DFT results

formula  symmetry  method  calculated minimum direct band gap [eV]
Al5InAs6  Cm  HSE06@PBE  2.276